| formula | symmetry | case | method | remark | result |
|---|---|---|---|---|---|
| Ir | Fm-3m | step running along the [001] direction on the (110) facet, no reconstruction, monolayer-high, from the (320) vicinal surface with 6.8 Å wide terraces | r²SCAN+rVV10 on rescaled PBEsol geometries | rough, as it depends on the slab's thickness; such dipoles came out smaller than the few measured ones | step dipole moment per repeat unit (positive when it reduces the work function) 0.001 D |
| an extra Mo atom in amorphous Zn2SiO4 | - | charge 0, mean over cells | r2SCAN | a learned potential made the glass; a saddle is unconfirmed | Mo Bader charge, transition-state configuration of migration 1.43 e; transition-state total magnetic moment for migration 4 μ_B; minimum Mo–neighbour separation at the saddle point of the migration path 2.04 Å; E<sub>strain</sub> of the glass (transition state of migration) 7.78 eV |
| SiMe3(NMe2) adsorbed on Si(111), with one OH on each top Si atom | - | coverage 0.87 per nm², intact | r²SCAN+rVV10 | an idealized termination | net Bader charge of the adsorbate 0.09 e; vacuum-level change caused by the adsorbate -0.44 eV |
| InP | - | In-site Cd complexed with the P vacancy (Cd<sub>In</sub>–V<sub>P</sub>), q = +2 | r2SCAN | such values missed their lab check, which had only other elements; one k-point can split like atoms by about 0.3 eV | initial-state P 2p core-level binding-energy shift relative to the perfect crystal, averaged over 3 atoms 3.1 Å from the defect center 0.22 eV; initial-state In 3d core-level binding-energy shift relative to the perfect crystal, averaged over 3 atoms 3.9 Å from the defect center 1.12 eV; initial-state In 3d core-level binding-energy shift relative to the perfect crystal, averaged over 3 atoms 4.3 Å from the defect center 0.33 eV; initial-state P 2p core-level binding-energy shift relative to the perfect crystal, averaged over 2 atoms 4.5 Å from the defect center 0.63 eV; initial-state In 3d core-level binding-energy shift relative to the perfect crystal, averaged over 3 atoms 5.1 Å from the defect center 0.26 eV; initial-state P 2p core-level binding-energy shift relative to the perfect crystal, averaged over 3 atoms 5.5 Å from the defect center 0.67 eV |
| reaction MoH2Cp2* → MoH2(cyclo[CCHCHCHCH])(Cp)* + H* on Mo(321) | - | - | harmonic transition-state theory on r²SCAN+rVV10//rev-vdW-DF2 | the same calculation in rev-vdW-DF2 missed its lab check on barriers; an adsorbate's ring lies on the surface, and has nearly left its metal; it probably has a faster way to split | log10(k<sub>f</sub>/s⁻¹) at 200 °C 9.0; log10(k<sub>f</sub>/s⁻¹) at 300 °C 9.5; log10(k<sub>f</sub>/s⁻¹) at 400 °C 9.8; log10 of the reverse rate constant in s⁻¹ at 300 °C, per site at unit coverages -5.6 |
| gaseous BiPh3 | - | name: triphenylbismuth | G0W0@ωB97X-D3(BJ)//ωB97X-D3(BJ) | not checked against measurements | binding energy of occupied level 14, counted from the highest, with levels of like energy grouped 16.9 eV; binding energy of occupied level 15, counted from the highest, with levels of like energy grouped 18.0 eV; binding energy of occupied level 16, counted from the highest, with levels of like energy grouped 19.2 eV; binding energy of occupied level 17, counted from the highest, with levels of like energy grouped 19.4 eV; binding energy of occupied level 18, counted from the highest, with levels of like energy grouped 19.6 eV; binding energy of occupied level 19, counted from the highest, with levels of like energy grouped 23.2 eV |
| ZnSe | - | interstitial Ag (Ag<sub>i</sub>), best-case growth conditions for incorporation, μ_Ag = 0 eV with the elemental standard state as zero | r²SCAN with HSE06 band edges + a hydrogenic model with r²SCAN's band mass | a lower state may be missing; not checked against measurements | E<sub>form</sub> at the VBM (q = 0) 2.78 eV |
| amorphous InGaZnO_x (In/Ga/Zn molar ratio 1/3/6) | - | O atom (bonded to 1 In, 1 Ga and 1 Zn; 3.15 Å from the defect) at interstitial H (charge -1; as H on metal; nearest metals Zn at 1.7 Å, Ga at 1.9 Å, Ga at 2.8 Å, In at 2.8 Å and Zn at 2.9 Å) | HSE06 on r²SCAN geometries | such values missed their lab check; a learned potential made the glass; usually not the lowest form at this charge | ¹⁷O QCC (C_Q) 5.49 MHz |
| OH-terminated α-cristobalite SiO<sub>2</sub>(101), 4.9 single SiOH/nm² | - | reaction O-H* + V(NEtMe)4 → O-V(NEtMe)3* + HNEtMe (first ligand exchange), surface supercell of 1.63 nm² | r²SCAN+rVV10 | - | ΔZPE_ads before reaction 0.01 eV |
| Al substituting for W at the coincidence interface of tetragonal WSi<sub>2</sub>(110) with Ti-terminated TiN(111) | - | on the highest-compression W site, 1 solute per 0.71 nm², 4:9 surface-cell ratio, 0.2° in-plane rotation, TiN under 1.2% and 0.4% strain | r2SCAN | not checked against measurements; an idealized interface, with no sites tried inside the TiN | impurity segregation energy with respect to a substitutional lattice site in bulk WSi<sub>2</sub> (negative if bound) -0.29 eV |
| supported In_2 cluster on bare RuAl(110) | - | most favorable lying-down configuration | PBEsol | - | min. d(In–In), intracluster 3.20 Å; closest contact with a surface Ru atom 2.62 Å; net Bader charge of the cluster 0.50 e; net spin magnetization of the cluster by Hirshfeld partitioning 0.0 μ_B; cluster–substrate binding energy excluding the relaxation of the detached cluster (positive = bound) 5.66 eV |
| InAl3P4 | P-43m | interstitial Cu, an ordered alloy, with the pure elements as reservoirs | rev-vdW-DF2 with HSE06 band edges | a lower state may be missing; not checked against measurements | formation energy for E<sub>F</sub> in the middle of the band gap 1.10 eV; q minimizing the formation energy E<sub>f</sub>(q) at E<sub>F</sub> = E<sub>g</sub>/2 above the VBM 1 e |
| gas-phase reaction PtF<sub>6</sub> + N<sub>2</sub>H<sub>4</sub> → Pt(NH<sub>2</sub>NH)F<sub>5</sub> + HF | - | - | ωB97X-D3(BJ) | a species has a lower, rearranged form | 298 K reaction entropy at 1 bar 16.0 J/(mol K); ZPE contribution to the enthalpy of reaction -11.0 kJ mol⁻¹ |
| amorphous InGaZnO_x (In/Ga/Zn molar ratio 2/1/3) | - | In atom (bonded to 5 O; 2.72 Å from the defect) at an O vacancy holding two H (charge +2; as one H on metal and a hydroxyl; the missing O was bonded to 1 Ga and 3 Zn; nearest metals Zn at 1.9 Å, Zn at 2.0 Å, Zn at 2.3 Å, Ga at 3.1 Å and Zn at 3.4 Å) | LAK on r²SCAN geometries | such values missed their lab check, which had only other elements; a learned potential made the glass | ¹¹⁵In quadrupolar coupling constant C_Q 233 MHz |
| elementary step CH<sub>4</sub>* → CH<sub>3</sub>* + H* on CoSi(100) (Co/Si termination) precovered with 6.8 CH<sub>3</sub> nm⁻² | - | A = 1.17 nm² | RPBE//rev-vdW-DF2 | - | E<sub>a</sub>,app (from the gas-phase reactant) 1.59 eV; transition-state destabilisation relative to the clean surface, both energies referenced to the gas (positive = less stable) 0.64 eV |
| amorphous In-Ga-Zn oxide (In:Ga:Zn = 2:1:1) | - | O atom (bonded to 3 In; 2.81 Å from the defect) at an O vacancy holding one H (charge +1; as H on metal; the missing O was bonded to 1 In, 2 Ga and 1 Zn; nearest metals Ga at 1.8 Å, Zn at 1.8 Å, In at 2.2 Å, Ga at 2.9 Å and In at 3.7 Å) | LAK on r²SCAN geometries | such values missed their lab check; a learned potential made the glass; the sign means little, as η is near 1 | ¹⁷O QCC (C_Q) -2.37 MHz |
| a-InGaZnO<sub>4</sub> (6.9 OH/nm²) | - | band of the symmetric Zr-O stretch of OH bonded to In and Zr (one mode per cell) at the reacting site after the step O-ZrCl3* + H2O → O-ZrCl2(OH)* + HCl (earlier: ZrCl4 binds at O-H and loses Cl as HCl), simulation cell of 1.2 nm² | r²SCAN+rVV10 | not checked against measurements; one small patch, and a learned potential made the glass; other bonds also changed, which the equation doesn't show; the product may have lower forms; less sure, as it couples to atoms that were held | IR intensity per cell with the field normal to the surface 4.9 km/mol |
| V_Ga close to the coherent Al<sub>0.25</sub>Ga<sub>0.75</sub>N/GaN(0001) heterointerface, Al<sub>0.25</sub>Ga<sub>0.75</sub>N strained to GaN | - | 6.2 Å inside GaN from its Ga-polar (0001) interface with Al<sub>0.25</sub>Ga<sub>0.75</sub>N (interface 1), bonded to 4 N | HSE06 | one site in one model; the defect moves or rebonds away from this site; this method missed its lab check; includes rebonding | 1D configuration coordinate offset ΔQ, charge states +3/0 11.7 amu^½ Å |
| MgO | - | Mg-site Na complexed with Mg-site Na (Na<sub>Mg</sub>–Na<sub>Mg</sub>), most stable configuration of each charge state | DD-r²SCAN | not checked against measurements | defect relaxation volume for q = 0 11.5 Å³ |
| aqueous conversion of [Al(C2H4NO2)(H2O)4]²⁺ (octahedral, singlet, ligand bound by 1 amine N and 1 carboxyl O) to [Al(C2H5NO2)(OH)(H2O)4]²⁺ (octahedral, singlet, ligand bound by 1 carboxyl O, protonated at amine N) | - | balanced by liquid water; ligand, in any protonation state: glycinate | PBE0-D3(BJ)/SMD//B3LYP-D4 with no outer waters | not checked against measurements | change in standard Gibbs free energy at 25 °C 2.8 kJ mol⁻¹ |
| GaP (F-43m) with Mg on 1.56% of the Ga sites (3.9×10²⁰ cm⁻³) | - | periodic array of neutral dopants, at the undoped r2SCAN lattice, no spin-orbit coupling | r2SCAN | not checked against measurements | number of free holes per dopant atom 1 |
| hydroxylated (0001) surface of α-Al<sub>2</sub>O<sub>3</sub>, with 15.3 nm⁻² bridging OH | - | one impact of a neutral 25 eV Ar atom, normal impact, aimed 0.1 Å from the top Al atom, perpendicular distances of the path 1.63 Å to H 0.8 Å above the top and 1.67 Å to H 0.8 Å above the top, slab temperature 0 K, depth zero at the host's highest atom, positive into the slab, negative above | r²SCAN molecular dynamics | the total energy wasn't well conserved; one trajectory, not a mean | ΔE<sub>pot</sub> at 67.5 fs 17.07 eV; ΔE<sub>pot</sub> at 88.5 fs 10.72 eV; ΔE<sub>pot</sub> at 103.5 fs 8.72 eV; ΔE<sub>pot</sub> at 117 fs 8.01 eV; ΔE<sub>pot</sub> at 129 fs 7.13 eV; ΔE<sub>pot</sub> at 141 fs 7.93 eV |
| a-Si<sub>2</sub>N<sub>2</sub>O with coverages of 1.7 nm⁻² for NH<sub>2</sub>, 3.4 nm⁻² for OH and 3.4 nm⁻² for NH | - | etch step (*O)Si(OH)3 + H2O(g) → *OH + Si(OH)4(g) (H2O breaking the last Si-O back bond, with a neighbouring group of the surface as the proton's relay; once the site has reacted with 2 H2O), at the Si atom initially coordinated to four O atoms at 1.62, 1.62, 1.63 and 1.63 Å, breaking the 1.62 Å bond, 1.18 nm² supercell | HSE06-D3(BJ)//r²SCAN+rVV10 | not checked against measurements; one patch of a glass that a learned potential made; one site of one small amorphous model; the surface is metastable, as it has a lower form | adsorption energy ΔE<sub>ads</sub> of the unreacted species (more negative = more strongly bound) -0.48 eV; ΔE<sub>r</sub> for the most favorable site identified (isolated reactants → isolated products) 0.92 eV |
| the reaction SiHCl3* → SiHCl2* + Cl* on Si-terminated PtSi(011) (axes b < a < c) precovered with 15.8 Si per nm² | - | 1.58 nm² cell | optB88-vdW//rev-vdW-DF2 | the same calculation in rev-vdW-DF2 missed its lab check on clean surfaces' barriers; the search may have missed a lower arrangement of the layer; the saddle is mainly another motion than the bond's breaking; the clean surface's value is doubtful; it binds differently on the clean surface | transition-state destabilisation relative to the clean surface, both energies referenced to the gas (positive = less stable) -0.05 eV |
| amorphous SiOCN network in which 11% of the atoms are hydrogen (simulation cell Si<sub>40</sub>O<sub>40</sub>N<sub>18</sub>C<sub>10</sub>H<sub>14</sub>) | - | reaction Si-N + CH3OH → Si-OCH3 + H-N of one molecule with one Si-N bond, one typical site, d(Si–N) = 1.78 Å, ∠Si–N–Si = 109° and 126° to this bond, attacked Si coordination 1 O + 2 N + 1 C, leaving N coordination 3 Si | r²SCAN+rVV10 | the glass is a bond-switching model; the attacked bond doesn't fully break; a higher saddle may lie on the way | zero-point correction to E<sub>TS</sub>, with the free gas and the empty glass as reference -0.01 eV |
| CH<sub>3</sub>N(CH<sub>3</sub>)CH<sub>2</sub>CHN(CH<sub>3</sub>)CH<sub>3</sub>* → CH<sub>3</sub>N(CH<sub>3</sub>)CHCH<sub>2</sub>* + N(CH<sub>3</sub>)<sub>2</sub>* on the Ni/Si-terminated NiSi(010) surface (b < a < c) | - | - | RPBE//rev-vdW-DF2 | - | forward barrier E<sub>a</sub>,fwd, referenced to the adsorbed reactant 1.27 eV |
| (0001) Al<sub>0.25</sub>Ga<sub>0.75</sub>N capped with Al<sub>2</sub>O<sub>3</sub> | - | Ga atom (bonded to 1 H at 1.66 Å, 3 N at 1.97 to 2.04 Å and 1 O at 2.01 Å; bonded to the added H; 0.8 Å into the Al0.25Ga0.75N from the interface at the Ga face (0001) of Al0.25Ga0.75N) at interstitial H (charge -1; 0.3 Å into the amorphous Al2O3 from the interface at the Ga face (0001) of Al0.25Ga0.75N) in a stack | PBEsol ΔSCF on HSE06 geometries | atoms' shifts narrowly missed their lab check; one small model of the interface; the glass has partly ordered | Ga 2p binding energy minus its average over interior sites of the Al<sub>0.25</sub>Ga<sub>0.75</sub>N without the defect -0.39 eV; Ga 2p core-level shift in the initial-state approximation, relative to the average for atoms inside the Al<sub>0.25</sub>Ga<sub>0.75</sub>N in the absence of the defect -0.58 eV; core-hole screening term in the gallium 2p photoemission shift from the mean line inside the Al<sub>0.25</sub>Ga<sub>0.75</sub>N before the defect is introduced 0.19 eV |
| β-Ga<sub>2</sub>O<sub>3</sub> | - | Ga-site Hf complexed with an O self-interstitial (Hf<sub>Ga</sub>–O<sub>i</sub>), charge 0, spin 1/2, on the Ga site with 6 O at a mean 2.00 Å, about C1 symmetry, nucleus: O with 3 Ga at 1.84 to 1.94 Å, 2.2 Å from the atom with the most spin | DD-PBE0 on HSE06 geometries | this charge is never the stable one | ¹⁷O Fermi contact term -45.9 MHz; ¹⁷O anisotropic hfi parameter (A∥ − a)/2 -22.1 MHz; ¹⁷O C<sub>Q</sub> 4.69 MHz; atomic spin population (Voronoi partitioning) 0.121 electrons |
| GaN | - | Ga-site Ge complexed with Ga-site Mn (Ge<sub>Ga</sub>–Mn<sub>Ga</sub>), charge +1, spin 2, about C1 symmetry, nucleus: Ga with 4 N at 1.94 to 1.95 Å, 3.16 Å from the atom with the most spin | HSE06 | the isotropic part lacks core polarization | ⁶⁹Ga isotropic hyperfine coupling 15.0 MHz; dipolar hyperfine coupling T(⁶⁹Ga) (A∥ = A<sub>iso</sub> + 2T) 1.03 MHz |
| aqueous conversion of [Sn(C6H4O2)(OH)]⁻ (distorted trigonal pyramidal, singlet, ligand bound by 2 phenolic O) to [Sn(C6H5O2)(OH)2]⁻ (trigonal pyramidal, singlet, ligand bound by 1 phenolic O, protonated at phenolic O) | - | balanced by liquid water; ligand, in any protonation state: catecholate | PBE0-D3(BJ)/SMD//B3LYP-D4 with no outer waters | not checked against measurements | change in standard Gibbs free energy at 25 °C 29.2 kJ mol⁻¹ |
| nitrogen substituting for oxygen together with added fluorine near the amorphous SiO<sub>2</sub>/amorphous InGaZnO<sub>4</sub> interface | - | a-InGaZnO<sub>4</sub> side of interface 1, d = 1.3 Å | HSE06 | one site in one model; its depth differs with its charge | integrated spin density in charge state -2 0.00 μ_B |
| ordered Hf<sub>0.5</sub>Zr<sub>0.5</sub>O<sub>2</sub> | Pc | Hf-site Au (Au<sub>Hf</sub>), N↑ − N↓ equivalent to 0 μB at q = +1 and 1 μB at q = 0 | r2SCAN | such values missed their lab check | E<sub>rel</sub> (q = +1, from the q = 0 geometry) 0.98 eV; S<sub>HR</sub> in charge state +1, from the geometry of charge state 0 27; 1D effective phonon energy ħΩ, charge +1, +1/0 CCD 30 meV; E<sub>rel</sub> (q = 0, from the q = +1 geometry) 1.42 eV; S<sub>HR</sub> in charge state 0, from the geometry of charge state +1 51; 1D effective phonon energy ħΩ, charge 0, +1/0 CCD 24 meV |